First-principles data

r2SCAN+U shifted to the HSE06 gap predicts that Mn₃SnP₆O₂₄ [P1] has a calculated absorption onset relative to the band gap of 0.02 eV, a photon energy hν at the 10 per micron onset of direct absorption of 0.84 eV, an absorption coefficient at 589 nm from direct transitions of 7.8 per μm and an ideal solar cell efficiency for a 0.5 μm thick absorber with direct absorption only of 24.7 %.

r2SCAN predicts that Ir₃Fe₂Cr [Cmmm] has a heat of formation of -0.19 eV per atom.